Simulation summary

- amorphous SiO₂ surface bearing 4.1 OH groups per nm², reaction O-H* + Hf(OtBu)4 → O-Hf(OtBu)3* + tBuOH (Hf(OtBu)4 = tetrakis(tert-butoxo)hafnium) at a full inhibitor layer of butylphosphonic acid (bound by BuPO3H2 + OH* → PC4H10O3* + H2O; 3.4 per nm²), less one molecule per cell,, supercell area of 1.45 nm²: rev-vdW-DF2//r²SCAN+rVV10 (remark: not checked against measurements; from a constrained structure, not a true saddle; one patch of a glass that a learned potential made; the slab has a lower form) transition-state energy referenced to the reactants at infinite separation 1.17 eV, activation energy from the adsorbed state 2.01 eV